Computed values

Crystal & System & Theory & Remark & Sphere-projected s population difference for the same atom (defective minus defect-free) \\
\hline
amorphous indium gallium oxide with an atomic In:Ga ratio of 1:1 & Ga atom (with a share of the trapped electrons; neighbours O at 1.85, 1.87 and 1.94 Å; nearest metal Ga at 2.45 Å; 1.4 Å from the defect) at an O vacancy (charge 0; the missing O was bonded to 3 Ga; nearest metals Ga at 1.4 Å, Ga at 1.9 Å, Ga at 2.3 Å, In at 3.4 Å and Ga at 3.7 Å) & r2SCAN & a learned potential made the glass & 0.06 \\
amorphous In-Zn oxide (In:Zn = 1:3) & In atom (with a share of the trapped electrons; neighbours O at 2.14, 2.20, 2.21 and 2.38 Å; nearest metal Zn at 2.81 Å; 1.89 Å from the defect) at an O vacancy with one H 2.2 Å away (charge -1; as H on metal; the missing O was bonded to 1 In and 3 Zn; the metals nearest to the vacant site are Zn at 1.6 Å, In at 1.9 Å, Zn at 2.1 Å, Zn at 2.2 Å and Zn at 3.2 Å) & r2SCAN & a learned potential made the glass; the structure isn't a minimum in HSE06; it may ionize in a larger cell; metals trap two of the electrons, and in HSE06 such forms are almost never as stable as charge +1 & 0.12 \\
amorphous In-Ga-Zn-O (In:Ga:Zn = 3:2:1) & Ga atom (with a share of the trapped electrons; neighbours O at 1.90, 1.94, 1.96 and 2.14 Å; nearest metal In at 2.60 Å; 2.17 Å from the defect) at an O vacancy with one H 2.3 Å away (charge -1; as H on metal; the missing O was bonded to 2 In and 2 Ga; the metals nearest to the vacant site are In at 1.8 Å, Ga at 2.2 Å, In at 2.4 Å, Ga at 2.4 Å and In at 2.8 Å) & r2SCAN & a learned potential made the glass; metals trap two of the electrons, and in HSE06 such forms are almost never as stable as charge +1 & 0.07 \\
amorphous In-Ga-Zn-O (In:Ga:Zn = 1:3:2) & In atom (with a share of the trapped electrons; neighbours O at 2.13, 2.16, 2.20 and 2.43 Å; nearest metal Zn at 2.80 Å; 2.62 Å from the defect) at interstitial H (charge -1; as a hydroxyl; nearest metals Zn at 2.3 Å, Zn at 2.4 Å, Ga at 2.6 Å, In at 2.6 Å and In at 3.0 Å) & r2SCAN & a learned potential made the glass; metals trap two of the electrons, and in HSE06 such forms are almost never as stable as charge +1 & 0.14 \\
amorphous indium gallium oxide with an atomic In:Ga ratio of 1:5 & Ga atom (with a share of the trapped electrons; neighbours O at 1.90, 1.90 and 1.94 Å; nearest metal Ga at 2.66 Å; 1.47 Å from the defect) at an O vacancy (charge 0; the missing O was bonded to 1 In and 2 Ga; nearest metals Ga at 1.5 Å, Ga at 1.7 Å, In at 2.2 Å, Ga at 3.5 Å and Ga at 3.6 Å) & r2SCAN & a learned potential made the glass & 0.09 \\
amorphous gallium zinc oxide with an atomic Ga:Zn ratio of 1:1 & Zn atom (with a share of the trapped electrons; neighbours O at 1.96, 2.08 and 2.09 Å; nearest metal Zn at 2.39 Å; 1.78 Å from the defect) at an O vacancy holding one H (charge -1; as H on metal; the missing O was bonded to 1 Ga and 3 Zn; nearest metals Zn at 1.7 Å, Ga at 1.7 Å, Zn at 1.8 Å, Zn at 2.1 Å and Zn at 3.7 Å) & r2SCAN & a learned potential made the glass; it may ionize in a larger cell; metals trap two of the electrons & 0.09 \\
amorphous In-Ga-Zn-O (In:Ga:Zn = 3:1:1) & In atom (with a share of the trapped electrons; neighbours O at 2.18, 2.19, 2.29 and 2.58 Å; nearest metal Zn at 2.72 Å; 2.22 Å from the defect) at an O vacancy holding one H (charge -1; as H on metal; the missing O was bonded to 2 In and 2 Zn; nearest metals Zn at 1.9 Å, In at 2.2 Å, In at 2.3 Å, Zn at 2.3 Å and Zn at 3.0 Å) & r2SCAN & a learned potential made the glass; it may ionize in a larger cell; metals trap two of the electrons, and in HSE06 such forms are almost never as stable as charge +1 & 0.21 \\
amorphous indium zinc oxide with an atomic In:Zn ratio of 1:5 & In atom (with a share of the trapped electrons; neighbours O at 2.11, 2.15 and 2.17 Å; nearest metal Zn at 2.52 Å; 1.65 Å from the defect) at an O vacancy with one H 3.5 Å away (charge -1; as H on metal; the missing O was bonded to 1 In and 3 Zn; the metals nearest to the vacant site are In at 1.6 Å, Zn at 1.9 Å, Zn at 2.6 Å, Zn at 2.6 Å and Zn at 3.0 Å) & r2SCAN & a learned potential made the glass; metals trap two of the electrons, and in HSE06 such forms are almost never as stable as charge +1; includes a lasting rearrangement of the glass & 0.22 \\
amorphous In-Ga-Zn oxide (In:Ga:Zn = 1:3:6) & Ga atom (with a share of the trapped electrons; neighbours O at 1.84, 1.85 and 1.86 Å; nearest metal Ga at 2.43 Å; 1.61 Å from the defect) at an O vacancy (charge 0; the missing O was bonded to 2 Ga and 1 Zn; nearest metals Ga at 1.5 Å, Ga at 1.6 Å, Zn at 2.4 Å, Ga at 3.3 Å and Zn at 3.5 Å) & r2SCAN & a learned potential made the glass & 0.07 \\
amorphous In-Ga-Zn-O (In:Ga:Zn = 1:2:1) & Ga atom (with a share of the trapped electrons; neighbours O at 1.88, 1.89 and 1.92 Å; nearest metal Zn at 2.35 Å; 3.81 Å from the defect) at interstitial H (charge -1; as a hydroxyl; nearest metals Ga at 2.2 Å, Zn at 2.4 Å, Zn at 2.5 Å, Ga at 2.5 Å and Zn at 2.6 Å) & r2SCAN & a learned potential made the glass; metals trap two of the electrons, and in HSE06 such forms are almost never as stable as charge +1; includes a lasting rearrangement of the glass & 0.13 \\
amorphous In-Ga-Zn oxide (In:Ga:Zn = 5:1:3) & In atom (with a share of the trapped electrons; neighbours O at 2.15, 2.26, 2.27, 2.31 and 2.49 Å; nearest metal Zn at 2.87 Å; 2.91 Å from the defect) at interstitial H (charge -1; as a hydroxyl; nearest metals Zn at 2.3 Å, Zn at 2.4 Å, In at 2.5 Å, Zn at 2.7 Å and Ga at 2.8 Å) & r2SCAN & a learned potential made the glass; the structure isn't a minimum in HSE06; it may ionize in a larger cell; metals trap two of the electrons, and in HSE06 such forms are almost never as stable as charge +1; includes a lasting rearrangement of the glass & 0.09 \\
amorphous indium gallium oxide with an atomic In:Ga ratio of 1:2 & In atom (with a share of the trapped electrons; neighbours O at 2.16, 2.23, 2.31, 2.31 and 2.51 Å; nearest metal Ga at 2.61 Å; 3.75 Å from the defect) at interstitial H (charge -1; as a hydroxyl; nearest metals Ga at 2.3 Å, In at 2.5 Å, In at 2.5 Å, In at 2.8 Å and Ga at 3.1 Å) & r2SCAN & a learned potential made the glass; metals trap two of the electrons, and in HSE06 such forms are almost never as stable as charge +1; includes a lasting rearrangement of the glass & 0.14 \\
amorphous gallium zinc oxide with an atomic Ga:Zn ratio of 1:2 & Zn atom (with a share of the trapped electrons; neighbours O at 1.88 and 1.99 Å; nearest metal Zn at 2.40 Å; 1.77 Å from the defect) at an O vacancy holding one H (charge -1; as H on metal; the missing O was bonded to 1 Ga and 3 Zn; nearest metals Zn at 1.8 Å, Zn at 1.9 Å, Zn at 1.9 Å, Ga at 2.3 Å and Zn at 3.2 Å) & r2SCAN & a learned potential made the glass; metals trap two of the electrons, and in HSE06 such forms are almost never as stable as charge +1 & 0.07 \\
amorphous gallium zinc oxide with an atomic Ga:Zn ratio of 2:1 & Ga atom (with a share of the trapped electrons; neighbours O at 1.85, 1.92 and 1.97 Å; nearest metal Ga at 2.37 Å; 1.68 Å from the defect) at an O vacancy (charge 0; the missing O was bonded to 3 Ga; nearest metals Ga at 1.6 Å, Ga at 1.7 Å, Zn at 3.4 Å, Zn at 3.4 Å and Ga at 3.5 Å) & r2SCAN & a learned potential made the glass; includes a lasting rearrangement of the glass & 0.12 \\
amorphous In-Zn oxide (In:Zn = 5:1) & In atom (with a share of the trapped electrons; neighbours O at 2.11, 2.16, 2.34 and 2.53 Å; nearest metal In at 3.01 Å; 1.76 Å from the defect) at an O vacancy (charge 0; the missing O was bonded to 3 In; nearest metals In at 1.8 Å, In at 1.9 Å, In at 2.4 Å, Zn at 3.0 Å and In at 3.8 Å) & r2SCAN & a learned potential made the glass & 0.14 \\
amorphous In-Ga-Zn oxide (In:Ga:Zn = 5:1:6) & In atom (with a share of the trapped electrons; neighbours O at 2.17, 2.17, 2.18 and 2.48 Å; nearest metal Zn at 2.59 Å; 2.36 Å from the defect) at an O vacancy holding one H (charge -1; as H on metal; the missing O was bonded to 2 In and 2 Zn; nearest metals Zn at 2.0 Å, In at 2.0 Å, Zn at 2.2 Å, In at 2.4 Å and Zn at 3.1 Å) & r2SCAN & a learned potential made the glass; it may ionize in a larger cell; metals trap two of the electrons, and in HSE06 such forms are almost never as stable as charge +1 & 0.22 \\
amorphous In-Ga-Zn-O (In:Ga:Zn = 1:4:1) & In atom (with a share of the trapped electrons; neighbours O at 2.14, 2.23, 2.35 and 2.62 Å; nearest metal Zn at 2.90 Å; 4.02 Å from the defect) at interstitial H (charge -1; as a hydroxyl; nearest metals Zn at 2.4 Å, Ga at 2.5 Å, In at 2.6 Å, Zn at 2.7 Å and Zn at 2.7 Å) & r2SCAN & a learned potential made the glass; it may ionize in a larger cell; metals trap two of the electrons, and in HSE06 such forms are almost never as stable as charge +1 & 0.28 \\
amorphous In-Ga-Zn oxide (In:Ga:Zn = 2:1:1) & In atom (with a share of the trapped electrons; neighbours O at 2.12, 2.16, 2.29 and 2.34 Å; nearest metal In at 3.02 Å; 2.07 Å from the defect) at an O vacancy holding one H (charge -1; as H on metal; the missing O was bonded to 2 In and 1 Ga; nearest metals In at 2.0 Å, In at 2.1 Å, Ga at 2.1 Å, Zn at 2.7 Å and Zn at 3.2 Å) & r2SCAN & a learned potential made the glass; it may ionize in a larger cell; metals trap two of the electrons, and in HSE06 such forms are almost never as stable as charge +1 & 0.19 \\
amorphous In-Ga-Zn-O (In:Ga:Zn = 3:1:2) & In atom (with a share of the trapped electrons; neighbours O at 2.03, 2.13, 2.13, 2.30 and 2.40 Å; nearest metal In at 2.90 Å; 2.17 Å from the defect) at an O vacancy (charge 0; the missing O was bonded to 4 In; nearest metals In at 2.0 Å, In at 2.1 Å, In at 2.2 Å, In at 2.6 Å and Ga at 3.5 Å) & r2SCAN & a learned potential made the glass; includes a lasting rearrangement of the glass & 0.07 \\
amorphous In-Ga-Zn-O (In:Ga:Zn = 10:1:1) & Ga atom (with a share of the trapped electrons; neighbours O at 1.84, 1.88 and 1.94 Å; nearest metal In at 2.90 Å; 1.72 Å from the defect) at an O vacancy (charge 0; the missing O was bonded to 3 In and 1 Ga; nearest metals Ga at 1.7 Å, In at 1.9 Å, In at 2.4 Å, In at 2.9 Å and In at 3.5 Å) & r2SCAN & a learned potential made the glass & 0.08 \\
amorphous InGaZnO$_4$ with a low mass density of 5.24 g cm⁻³ & Zn atom (with a share of the trapped electrons; neighbours O at 2.05, 2.05 and 2.08 Å; nearest metal Ga at 2.59 Å; 1.52 Å from the defect) at an O vacancy with one H 2.4 Å away (charge -1; as H on metal; the missing O was bonded to 1 Ga and 2 Zn; the metals nearest to the vacant site are Zn at 1.5 Å, Ga at 1.6 Å, Zn at 1.6 Å, Zn at 3.5 Å and Ga at 3.6 Å) & r2SCAN & a learned potential made the glass; metals trap two of the electrons, and in HSE06 such forms are almost never as stable as charge +1 & 0.05 \\
amorphous In-Ga oxide (In:Ga = 3:1) & In atom (with a share of the trapped electrons; neighbours O at 2.10, 2.13, 2.17 and 2.20 Å; nearest metal Ga at 3.12 Å; 1.85 Å from the defect) at an O vacancy (charge 0; the missing O was bonded to 4 In; nearest metals In at 1.8 Å, In at 2.0 Å, In at 2.4 Å, In at 2.6 Å and In at 3.3 Å) & r2SCAN & a learned potential made the glass; it may ionize in a larger cell & 0.08 \\